{"formula": "Ho3Ni6In2", "sg": "Im-3m", "xc": "DFT-r2SCAN", "formation energy [eV atom⁻¹]": -0.42}
{"formula": "La6Ir2O", "sg": "P21/c", "xc": "r²SCAN, with independent particles", "imaginary part of the film's refractive index at 365 nm": 2.32, "index of refraction of the film at 365 nm": 2.37}
{"formula": "CaZrV2O8", "sg": "I-4m2", "xc": "DFT-r2SCAN", "net spin moment [μ_B/atom]": 0.00}
{"formula": "Ti2BN", "sg": "Cmcm", "xc": "r²SCAN+rVV10", "mass density [g/cc]": 4.99, "formation energy with respect to competing phases [meV atom⁻¹]": 18, "atomisation energy per atom [eV atom⁻¹]": 6.71, "N(E_F) [per eV per atom]": 0.34}
{"formula": "Mn3Ir(10-10) surface", "sg": "P6_3/mmc", "xc": "DFT-r2SCAN", "surface energy γ [J/m2]": 1.73}
{"formula": "Mg3In2S6", "sg": "C2/m", "xc": "DFT-HSE06", "formation energy [eV atom⁻¹]": -1.11}
{"formula": "ZrFe3(100) surface", "sg": "Pm-3m", "xc": "DFT-r2SCAN", "surface energy γ [J/m2]": 1.74}
{"formula": "zincblende MgSe", "xc": "DD-RSH-CAM with spin-orbit coupling", "calculated band gap [eV]": 4.44, "measured": "band gap 4.05 eV (zinc blende, 300 K)"}
{"formula": "AuScS2", "sg": "R-3m", "xc": "phonons at Γ and the response to a field (r²SCAN)", "relative permittivity ε_r (static, AMSET input)": 12.1, "ħω_po [meV]": 41}
{"formula": "Ag2HgSnS4", "sg": "Pmn21", "xc": "DFT-r2SCAN", "electronic part of the relative permittivity (ε_el)": 8.00}
{"formula": "AgTa3O8", "sg": "Ibam", "xc": "DFT-r2SCAN", "lattice contribution to the thermal conductivity along a at room temperature (Boltzmann transport, r2SCAN functional) [W/m·K]": 3.67, "κ_lat,b (300 K, BTE, r2SCAN) [W/m·K]": 2.63, "c-axis lattice thermal conductivity at room temperature from the Boltzmann transport equation with r2SCAN [W/m·K]": 2.81, "r2SCAN BTE mean free path Λ_50 at 50% thermal conductivity accumulation at room temperature [nm]": 3.6, "isotropic average of the lattice thermal conductivity tensor at room temperature without isotopic disorder (phonon Boltzmann equation, r2SCAN meta-GGA) [W/m·K]": 3.04, "four-phonon contribution to the total scattering rate of heat-carrying phonons at room temperature (BTE, r2SCAN) [%]": 12.3}
{"formula": "rocksalt LaTe", "sg": "Fm-3m", "xc": "DFT-r2SCAN", "ratio of the second-largest to the largest principal plasma energy": 1, "flat-surface solar absorptance [%]": 52, "visible light transmission (VLT) at 10 nm film thickness [%]": 73, "plasmonic FOM (−Re ε/Im ε) at 633 nm": 0.13, "reflectance at 633 nm [%]": 33, "ΔR between polarizations at 633 nm [points]": 0}
{"formula": "PbMgF4", "sg": "Cmc21", "xc": "PBE0", "calculated min. direct gap [eV]": 7.18, "mass density [g/cc]": 6.16, "formation energy with respect to competing phases [meV atom⁻¹]": 14}
{"formula": "K2MnSe2", "sg": "Ibam", "case": "temperature: 300, mass of: K, mass: 87.6", "xc": "Boltzmann equation in r²SCAN+rVV10, with K's mass set to 87.6", "mean relative phonon linewidth at room temperature (BTE, r2SCAN, one element's mass changed) [%]": 2.96, "coherence fraction κ_C/(κ_P + κ_C) at room temperature from r2SCAN BTE calculations with one element's mass modified [%]": 10.59, "r2SCAN BTE 4ph share of heat-carrying phonon scattering at room temperature with mass substitution on one element [%]": 14.1, "phonon mean free path at 50% cumulative lattice thermal conductivity at room temperature (BTE, r2SCAN, one element's mass changed) [nm]": 12.3}
{"formula": "ScSbS3", "sg": "P21/m", "xc": "DFT-HSE06", "net spin moment [μ_B/atom]": 0.00}
{"formula": "Ni3GeS", "sg": "Pmc21", "xc": "r²SCAN+rVV10", "color coordinate difference a* − b*": -3.4}
{"formula": "Sc5GeS5", "sg": "C2/m", "xc": "r²SCAN+rVV10", "formation energy [eV atom⁻¹]": -2.00}
{"formula": "ordered CdTe0.75S0.25", "sg": "R3m", "xc": "DFT-HSE06", "net spin moment [μ_B/atom]": 0.00}
{"formula": "TaBSe", "sg": "R-3m", "xc": "optB86b-vdW", "mass density [g/cc]": 9.97, "formation energy with respect to competing phases [meV atom⁻¹]": -48, "N(E_F) [per eV per atom]": 0.19}
{"formula": "Ta4GeC2", "sg": "Cmcm", "xc": "DFT-r2SCAN", "average interband ε_2 from 800 to 2500 nm": 49.4, "volume-normalized absorption cross-section of a small spherical particle in water, averaged over λ = 700–1350 nm [μm² per μm³]": 4.3, "volume-normalized absorption cross-section of a small spherical particle in water, averaged over λ = 400–700 nm [μm² per μm³]": 13.4}
{"formula": "half-Heusler TaCoSn", "sg": "F-43m", "xc": "DFT-r2SCAN", "formation energy [eV atom⁻¹]": -0.25}
{"formula": "CsAgCl4", "sg": "C2/c", "xc": "phonons at Γ and the response to a field (r²SCAN+rVV10)", "relative permittivity ε_r (static, AMSET input)": 6.0, "ħω_po [meV]": 13}
{"formula": "HfZr2N4(001) surface", "sg": "Pnma", "xc": "DFT-r2SCAN", "valence band maximum below the vacuum level [eV]": 5.35}
{"formula": "Ba2SrY2Cu2PtO10", "sg": "C2/m", "xc": "DFT-HSE06", "mean free path above which phonons carry half of the heat at room temperature (Boltzmann transport, HSE06) [nm]": 17.6, "relative weight of the four-phonon channel in the scattering of phonons that carry heat, from HSE06-based Boltzmann transport at room temperature [%]": 8.6}